Computed values

[r2SCAN on HSE06 geometries] monoclinic zirconium dioxide, (La_Zr + Y_Zr) complex, charge -1, spin 1/2, about C1 symmetry, nucleus: Zr with 7 O at 2.05 to 2.25 Å, 3.07 Å from the atom with the most spin (remark: this charge is never the stable one; the isotropic part is numerically unsure by about 3 MHz; the isotropic part lacks core polarization; in a test radical the isotropic part was over 25% off the all-electron value): ⁹¹Zr isotropic hyperfine coupling constant = 3.93 MHz
[DD-PBE0 on HSE06 geometries] ordered Hf0.5Zr0.5O2 (space group Pc), (Sc_Hf + Si_Hf) complex, polar orthorhombic phase, Hf and Zr in alternate (001) planes, charge 0, spin 1/2, about C1 symmetry, nucleus: Zr with 7 O at 2.04 to 2.34 Å, 3.53 Å from the atom with the most spin (remark: a lower, rearranged state exists; the isotropic part is numerically unsure by about 3 MHz; the isotropic part lacks core polarization): ⁹¹Zr isotropic hyperfine coupling constant = 3.37 MHz